DFT results

[r2SCAN] tetragonal tantalum orthoborate (I41/amd): G-modulus = 172 GPa, elastic modulus = 433 GPa
[the Boltzmann equation for a metal (on r²SCAN's electron-phonon coupling, with PBEsol's spin-orbit correction)] cubic TaNb (Pm-3m), spin-orbit: if heavy: intrinsic (phonon-limited) resistivity ρ_e-ph at room temperature (r²SCAN plus SOC correction, if any) = 17.31 μΩ-cm, phonon contribution to the resistivity at room temperature along the best-conducting axis = 17.31 μΩ-cm, maximum-to-minimum directional resistivity ratio = 1.00, electron λ_mfp (300 K, r2SCAN, any SOC correction applied) = 2.7 nm, electron Drude lifetime τ_D at room temperature from r2SCAN, with spin–orbit correction if any = 3.7 fs, r2SCAN square-wire resistivity ρ (w = 8 nm, T = 300 K, any SOC correction included) = 22.6 μΩ-cm
[r²SCAN+U] orthorhombic cupric chromate (Cmcm): formation enthalpy = -1.36 eV per atom
[r²SCAN+rVV10] AgCuIn2Te2Se2 (C2), (11-1) surface: surface energy per unit area = 0.45 J/m2
[r²SCAN+U] NaCrGe2O6 (C2/c), (110) surface: ionization potential = 6.14 eV
[r2SCAN] rhombohedral Sc2PbS (R3m): cell volume per atom = 21.3 A^3/atom
[r²SCAN+rVV10] monoclinic Mg2GaSbN4 (Pc): G-modulus = 74 GPa, elastic modulus = 191 GPa
[r2SCAN] Ca4TeSe3 (R3m), (11-20) surface: surface energy per unit area = 0.45 J/m2
[r²SCAN+U] trigonal MnTi2S6 (P-3m1): bulk modulus K = 28 GPa
[r2SCAN] tetragonal Li3CdTl2 (P4/mmm): cell volume per atom = 19.6 A^3/atom
[PBEsol] cubic ScZr3 (Pm-3m): bulk modulus K = 86 GPa
[linear response in r²SCAN] MgZn2-type KNa2: EPC constant λ = 0.18
[r2SCAN] orthorhombic MnFeCo6 (Amm2): G-modulus = 107 GPa, elastic modulus = 270 GPa
[derived from AMSET without the carriers' screening of phonons (r²SCAN's bands fitted to HSE06's, with spin-orbit coupling), and from the phonons' Boltzmann equation (r²SCAN)] tetragonal Cu2BeSiTe4 (I-4), temperature: 300, bands: hse06, carriers: holes, doping: 19: p-type zT_max at room temperature using the computed κ_lat = 0.0444
[HSE06] orthorhombic YScSe3 (Pnma): theoretical lowest direct bandgap = 2.34 eV
[r2SCAN] monoclinic BeGeSbP (Cc), (10-1) surface (remark: may be polar): surface energy per unit area = 0.83 J/m2